Calculated properties

A substitutional iridium impurity at the aluminum site (Ir_Al) in ordered Ga0.5Al0.5Sb in P-4m2 (ordered alloy) was studied in r2SCAN+rVV10 (remark: the spin is unsure; a lower state may be missing), where its no. of unpaired e⁻ (charge +1) equals 1 and its Ir site-projected magnetic moment inside the PAW augmentation sphere, defect charge +1 equals 0.35 Bohr magnetons. Within r2SCAN, palladium at an interstitial site (Pd_i) in Si2CN4 in Aea2 (remark: the spin is unsure; a lower state may be missing) is found to have a no. of unpaired e⁻ (charge +2) of 0.0, a no. of unpaired e⁻ (charge +1) of 1, a no. of unpaired e⁻ (charge 0) of 0.0, a no. of unpaired e⁻ (charge -1) of 1, a no. of unpaired e⁻ (charge -2) of 0.0 and a Pd site-projected magnetic moment inside the PAW augmentation sphere, defect charge +1 of 0.73 Bohr magnetons. Within r2SCAN, a substitutional silicon impurity at the selenium site (Si_Se) in ordered Mg0.25Zn0.75Se in P-43m (ordered alloy) (remark: the spin is unsure) is found to have a no. of unpaired e⁻ (charge +4) of 0.0, a no. of unpaired e⁻ (charge +2) of 0.0, a no. of unpaired e⁻ (charge +1) of 1, a no. of unpaired e⁻ (charge -1) of 1, a no. of unpaired e⁻ (charge -2) of 0.0 and a Si site-projected magnetic moment inside the PAW augmentation sphere, defect charge +1 of 0.19 Bohr magnetons. A substitutional silver impurity at the silicon site (Ag_Si) in alpha-quartz SiO2 was studied in r2SCAN (remark: the spin is unsure), where its no. of unpaired e⁻ (charge +3) equals 2. A substitutional titanium impurity at the aluminum site (Ti_Al) in luzonite Ga0.75Al0.25As (ordered alloy) was studied in r2SCAN (remark: the spin is unsure), where its no. of unpaired e⁻ (charge +1) equals 0.0, its no. of unpaired e⁻ (charge 0) equals 1, its no. of unpaired e⁻ (charge -1) equals 2, its Ti site-projected magnetic moment inside the PAW augmentation sphere, defect charge 0 equals 0.86 Bohr magnetons and its Ti site-projected magnetic moment inside the PAW augmentation sphere, defect charge -1 equals 1.44 Bohr magnetons. Sb on Cd's site in Mg3CdTe4 in P-43m (an ordered alloy) was studied in r2SCAN+rVV10, where its no. of unpaired e⁻ (charge +2) equals 1, its no. of unpaired e⁻ (charge +1) equals 0.0, its no. of unpaired e⁻ (charge 0) equals 1, its no. of unpaired e⁻ (charge -1) equals 0.0, its Sb site-projected magnetic moment inside the PAW augmentation sphere, defect charge +2 equals 0.06 Bohr magnetons and its Sb site-projected magnetic moment inside the PAW augmentation sphere, defect charge 0 equals 0.29 Bohr magnetons. Within r2SCAN+rVV10, Cu on Al's site in Al2SbAs in P-4m2 (an ordered alloy) (remark: the spin is unsure) is found to have a no. of unpaired e⁻ (charge 0) of 0.0, a no. of unpaired e⁻ (charge -1) of 1 and a no. of unpaired e⁻ (charge -2) of 0.0. A substitutional cobalt impurity at the titanium site (Co_Ti) in cubic SrTiO3 in Pm-3m was studied in r2SCAN, where its no. of unpaired e⁻ (charge +3) equals 2.